DFT results

DFT-r2SCAN predicts that Br trapped at a vacancy of W in WC (#187) (remark: not checked against measurements; the small cell strains the interstitial, raising its energy) has a base-10 logarithm of the number of vacancies per host atom needed to bind half of the bromine atoms at 100 °C of -105.6, a base-10 logarithm of the number of vacancies per host atom needed to bind half of the bromine atoms at 400 °C of -58.9 and a base-10 logarithm of the number of vacancies per host atom needed to bind half of the bromine atoms at 800 °C of -37.3.

DFT-r2SCAN predicts that Br trapped at a vacancy of Ta in TaN (#189) (minimum-energy site among the crystallographically distinct Ta positions) (remark: not checked against measurements; the small cell strains the interstitial, raising its energy; includes the vacancy's move to another kind of site) has a base-10 logarithm of the number of vacancies per host atom needed to bind half of the bromine atoms at 100 °C of -67.4, a base-10 logarithm of the number of vacancies per host atom needed to bind half of the bromine atoms at 400 °C of -37.6 and a base-10 logarithm of the number of vacancies per host atom needed to bind half of the bromine atoms at 800 °C of -23.8.